With PBEsol, we obtain for ZrNbO4 (#123) an E_f of -2.98 eV/atom. With PET-MAD-S 1.6 (machine-learned potential), we obtain for AuCoAs2 (#164) (+3% (10-10) biaxial strain) an atomic volume of 17.1 Å^3/atom. With LDA, we obtain for InAlAsSb (R3m) an E_f of -0.23 eV/atom. Calculations on ordered PbSiSe1.5Te1.5 (#8) with LDA yield a density of states N(E) averaged over approximately EF ± 0.2 eV of 0.271 states/eV per atom. With PBEsol, we obtain for GaAlO3 (#148) a volumetric mass density of 5.248 g/cm^3, a mean NN distance of 1.898 angstrom, an a of 4.892 angstrom and a lattice parameter c of 26.51 angstrom. Calculations on B2 TiRu (#221) with PBE yield a density of states N(E) averaged over approximately EF ± 0.2 eV of 0.272 states/eV per atom, an average electron speed at the Fermi level of 6.330 10⁵ m/s, a Voigt–Reuss–Hill shear modulus of 108.3 GPa, a VRH Young's modulus of 278.2 GPa, a C11 of 414.9 GPa and a C12 of 115.1 GPa. Calculations on a two-dimensional (2D) nanosheet of PtZrTiS6 (in-plane εxx = εyy = +1.5%) with r2SCAN yield a me* of 1.07 m0. Calculations on ordered CeCl1.5Br1.5 (#6) (uniaxially strained by -3.6% along [010]) with PBE yield a computed band gap Eg of 0.00 eV.